First-principles data

Q: What does DD-PBE0 on HSE06 geometries give for Hf on Si's site next to interstitial Cu in α-quartz SiO2 in P3221 (charge +2, spin 1/2, about C1 symmetry, nucleus: Cu with 4 O at 1.89 to 2.24 Å, part of the defect and with the most spin) (remark: not checked against measurements)?
A: The quadrupole coupling eQVzz/h of ⁶³Cu is -89.7 MHz.

Task: estimate the harmonic transition-state theory on rev-vdW-DF2 result for the reaction Al(CH3CH(CH2)CH3)(acac)* → Al(CH3CH(CH2)CH3)* + acac* on Al/Cu-terminated η2-CuAl(001) (axes b < c < a) (acac: acetylacetonate) (remark: this method missed its lab check on barriers).
Answer: log10 of the forward rate constant in s⁻¹ (200 °C) -3.8, log10 of the forward rate constant in s⁻¹ (300 °C) -0.5, log10 of the forward rate constant in s⁻¹ (400 °C) 1.8 and log10 of the backward rate constant in s⁻¹ (300 °C, per site at unit coverages) 7.9